Simulation summary

the gas-phase silylation Ta(CH3O)5 + Si2H6 → Ta(CH3O)4(SiH3) + SiH3OCH3 by ωB97M-V//ωB97X-D3(BJ) → quantum tunnelling correction factor at 100 °C from the Eckart model for the highest transition state 1, quantum tunnelling correction factor at 200 °C from the Eckart model for the highest transition state 1, quantum tunnelling correction factor at 300 °C from the Eckart model for the highest transition state 1, quantum tunnelling correction factor at 400 °C from the Eckart model for the highest transition state 1
gas-phase silyl group transfer between ZrCl4 and Si2Cl6 producing Zr(SiCl3)Cl3 and SiCl4 by ωB97M-V//ωB97X-D3(BJ) → quantum tunnelling correction factor at 100 °C from the Eckart model for the highest transition state 1, quantum tunnelling correction factor at 200 °C from the Eckart model for the highest transition state 1, quantum tunnelling correction factor at 300 °C from the Eckart model for the highest transition state 1, quantum tunnelling correction factor at 400 °C from the Eckart model for the highest transition state 1
the gas-phase silylation HfCl4 + Si2Cl6 → Hf(SiCl3)Cl3 + SiCl4 by ωB97M-V//ωB97X-D3(BJ) → quantum tunnelling correction factor at 100 °C from the Eckart model for the highest transition state 1, quantum tunnelling correction factor at 200 °C from the Eckart model for the highest transition state 1, quantum tunnelling correction factor at 300 °C from the Eckart model for the highest transition state 1, quantum tunnelling correction factor at 400 °C from the Eckart model for the highest transition state 1
RhCl3 + HF → RhHCl3F (gas phase, oxidative addition) by ωB97M-V//ωB97X-D3(BJ) → Eckart tunneling coefficient at the highest-lying TS of the triplet channel at 100 °C 1.6, Eckart tunneling coefficient at the highest-lying TS of the triplet channel at 200 °C 1.4, Eckart tunneling coefficient at the highest-lying TS of the triplet channel at 300 °C 1.2, Eckart tunneling coefficient at the highest-lying TS of the triplet channel at 400 °C 1.2